When a neutral Ca vacancy (20-fold site) in Ca3Pt7Al2 (space group C2/m) (36-atom cell) is calculated with HSE, the density of states within about 0.4 eV of the Fermi level is 0.331 states/eV per atom.